Calculated properties

When niobium phosphide (NbP) in No. 109 (biaxial ε_∥ = +0.75%, (001) plane) is calculated with DFT (PBE), the softest optical mode frequency at q = 0 (negative if unstable) is 167.8 cm^-1.

When SrPbTi2O6 in No. 123 (biaxial ε_∥ = -3%, (001) plane) is calculated with MACE-MPA-0 (machine-learned potential), the atomic volume is 12.0 Å³/atom.